First-principles data

r²SCAN+U gives VTiCa$_{2}$O$_{6}$ (P2$_{1}$/c) a mean spins with what they induce (V) of 1 μB.

DFT (r2SCAN) predicts that FeMn$_{3}$Se$_{6}$ (R3) has an energy of formation of -0.6 eV per atom.

DFT (r2SCAN) gives SnZn$_{2}$S$_{4}$ (I-42m) a volume of 23 Å³ per atom.

DFT (r2SCAN) predicts that YPdGa (P-6m2) has an electrons per atom (filled shells, Y 4d) of 1.9, a band centre from the Fermi level (filled shells, Y 4d) of -2.43 eV, an electrons per atom (filled shells, Pd 4d) of 9.3, a band centre from the Fermi level (filled shells, Pd 4d) of -3.29 eV, an electrons per atom (filled shells, Ga 4s) of 1.2 and a band centre from the Fermi level (filled shells, Ga 4s) of -6.49 eV.